w-Al0.67Sc0.33N(0001) capacitor (Pt(111) electrodes, shorted, V = 0), thickness 8 cation planes, zigzag-ordered alloy, fcc Pt electrode strained to the film, abrupt single-domain model, Ga on every terminal cation site at the top interface, polarization oriented away from the top interface by LDA on r2SCAN+rVV10 geometries (remark: not checked against measurements) -> out-of-plane electric field in the film (negative if it opposes the polarization) 3.0 MV/cm
w-Al0.67Sc0.33N(0001) capacitor (W(110) electrodes, shorted, V = 0), 8 cation planes thick, ordered alloy with zigzag chains of the rarer cation, bcc W strained to fit the film, abrupt single-domain model, with 1/3 N removed for each outermost cation at its top interface, polarized away from the top interface by TASK on r2SCAN+rVV10 geometries (remark: not checked against measurements) -> out-of-plane electric field in the film (negative if it opposes the polarization) 3.4 MV/cm